According to HSE06, Be12GeSi8B3C9N3 (space group P63cm) has a calculated electronic band gap of 2.15 eV.
According to r²SCAN, MgBiTlLi2Se4 (space group R3m, No. 160) has a bulk modulus K of 35 GPa.